First-principles data

According to HISS, Sc2PtPd in P4/mmm has an electronic density of states near the Fermi level (within about 0.4 eV) of 0.449 states/eV per atom.